Ba4AgSn3O12 (No. 229)
functional: r2SCAN
Ag-4d N(E_F) per eV per Ag atom: 0.29
Ba-5d N(E_F) per eV per Ba atom: 0.001
Sn-5s N(E_F) per eV per Sn atom: 0.010
Sn-5p N(E_F) per eV per Sn atom: 0.010
O-2p N(E_F) per eV per O atom: 0.060

Er3Fe2Ge3 (No. 63)
functional: r2SCAN
Er-5d N(E_F) per eV per Er atom: 0.40
Fe-3d N(E_F) per eV per Fe atom: 1.11
Ge-4s N(E_F) per eV per Ge atom: 0.010
Ge-4p N(E_F) per eV per Ge atom: 0.11

Zr4Cu3 (I4/mmm)
functional: r2SCAN
Zr-4d N(E_F) per eV per Zr atom: 0.78
Cu-3d N(E_F) per eV per Cu atom: 0.090

La2ScZrO (No. 123)
functional: r2SCAN
La-5d N(E_F) per eV per La atom: 0.35
La-4f N(E_F) per eV per La atom: 0.054
Sc-3d N(E_F) per eV per Sc atom: 0.22
Zr-4d N(E_F) per eV per Zr atom: 0.53
O-2p N(E_F) per eV per O atom: 0.004